Simulation summary

With r2SCAN meta-GGA, we obtain for Y2ZrAlN [P4/mmm] a main component Vzz of the EFG tensor at Al of -0.80 ×10²¹ V/m², an EFG asymmetry parameter η at the Al site of 0.00, an Al quadrupolar coupling constant CQ (absolute value) of 2.85 MHz, a highest nuclear quadrupole resonance frequency of aluminum of 0.855 MHz, a main component Vzz of the EFG tensor at N of -1.10 ×10²¹ V/m² and an EFG asymmetry parameter η at the N site of 0.00.

Calculations on Ba2PdP [P21/m] with r2SCAN+rVV10 yield a main component Vzz of the EFG tensor at P of -3.11 ×10²¹ V/m² and an EFG asymmetry parameter η at the P site of 0.51.